Simulation summary

With LDA, we obtain for a nanosheet of Mo2SeS3 (uniaxial Δa/a_0 = -2.4%, with a the shortest lattice vector) a hole conductivity effective mass (directional harmonic mean) of 0.639 m_0.

Calculations on orthorhombic MoWO6 (molybdenum tungsten oxide) in Amm2, orthorhombic with PBE (remark: doubtful) yield a hole conductivity effective mass (directional harmonic mean) of 1.641 m_0.

Calculations on orthorhombic Sn2GeSiO8 in Cmm2, orthorhombic with LDA yield a hole conductivity effective mass (directional harmonic mean) of 1.478 m_0.

With GFN1-xTB (tight binding), we obtain for monoclinic Mo4S3Se4Te in Pm, monoclinic (remark: doubtful: it relaxed to a cell whose proportions differ from the given one's by over 8%) a hole conductivity effective mass (directional harmonic mean) of 1.061 m_0, a shear modulus (VRH average) of 26.31 GPa, an E_Hill of 67.63 GPa and a Poisson's ratio from the Hill-averaged bulk and shear moduli of 0.285.

Calculations on tetragonal MgPbO2 (magnesium lead oxide) in P4mm, tetragonal with rev-vdW-DF2 yield a hole conductivity effective mass (directional harmonic mean) of 1.354 m_0.

Calculations on rhombohedral Mg4Zn3O7 (magnesium zinc oxide) in R-3m, rhombohedral (biaxially strained by +2.4% in the (0001) plane) with r2SCAN yield a hole conductivity effective mass (directional harmonic mean) of 1.357 m_0, an elastic strain energy of 12.48 meV atom⁻¹ and a mean biaxial stress (tension positive) of 8.476 GPa.

With PBE+D3(BJ), we obtain for trigonal InGa3Se3S in P3m1, trigonal a hole conductivity effective mass (directional harmonic mean) of 0.235 m_0.

Calculations on trigonal Zn2SSe in P3m1, trigonal (biaxially strained by -1.5% in the (0001) plane) with PBEsol yield a hole conductivity effective mass (directional harmonic mean) of 0.355 m_0, an elastic strain energy of 4.551 meV atom⁻¹ and a mean biaxial stress (tension positive) of -2.218 GPa.

With PBE, we obtain for orthorhombic Ta2O5 (tantalum oxide) in Cmmm, orthorhombic (uniaxial [100] strain of +1.6%) a hole conductivity effective mass (directional harmonic mean) of 2.138 m_0.

Calculations on trigonal PbSb2O6 in P-31m, trigonal (biaxially strained by +0.8% in the (10-10) plane) with rev-vdW-DF2 yield a hole conductivity effective mass (directional harmonic mean) of 0.705 m_0, an elastic strain energy of 0.873 meV atom⁻¹ and a mean biaxial stress (tension positive) of 1.134 GPa.

With PBEsol, we obtain for Pb3Zr2SnO9 in P4mm a hole conductivity effective mass (directional harmonic mean) of 0.778 m_0.

With PBEsol, we obtain for tetragonal BiSi2NbO8 in I-4m2, tetragonal (uniaxial [001] strain of +0.75%) a hole conductivity effective mass (directional harmonic mean) of 0.534 m_0, an elastic strain energy of 0.727 meV atom⁻¹ and a uniaxial stress σ (positive in tension) of 2.632 GPa.